{"compound": "hexagonal GaN", "system": "vacancy-Sn pair (Vac_Ga–Sn_Ga), charge 0, spin 1, about Cs symmetry, nucleus: Ga with 4 N at 1.93 to 1.95 Å, 1.93 Å from the atom with the most spin, mean of 2 alike", "method": "DD-PBE0 on HSE06 geometries", "C_Q(⁶⁹Ga) [MHz]": 11.0, "local spin population from Voronoi analysis [electrons]": -0.004}
{"compound": "β-Ga2O3", "space_group": "No. 12", "system": "S-C pair (S_O–C_O), charge +1, spin 1/2, on the O site with 3 Ga at a mean 1.91 Å and the O site with 3 Ga at a mean 1.91 Å, about C1 symmetry, nucleus: Ga with 5 O at 1.92 to 2.03 Å, 4.29 Å from the atom with the most spin", "method": "PBEsol on HSE06 geometries", "remark": "this charge is never the stable one", "C_Q(⁶⁹Ga) [MHz]": 24.0, "local spin population from Voronoi analysis [electrons]": 0.016}